Computed values

Task: estimate the r2SCAN result for Bi2 Mn2 O7 [I-42d].
Answer: ρ 8.09 g/cm3 and cohesive energy E_c 4.47 eV per atom